Simulation summary

formula, system, theory, remark, spin-up minus spin-down s-electron count in the atomic PAW sphere [electrons], spin-up minus spin-down p occupancy of the atom's PAW sphere [electrons]
amorphous InGaZnO4, "O atom (neighbours Ga at 1.91 Å (which has 5 O), Zn at 1.91 Å (4 O), Ga at 1.92 Å (4 O); 3.11 Å from the defect) at an O vacancy (charge +1; the missing O was bonded to 1 In, 1 Ga and 2 Zn; nearest metals Zn at 1.6 Å, Ga at 1.9 Å, Zn at 2.3 Å, In at 3.0 Å and Ga at 3.2 Å)", LAK on r2SCAN geometries, a learned potential made the glass; the structure isn't a minimum in HSE06; this form is never the stable one in HSE06, 0.008, 0.091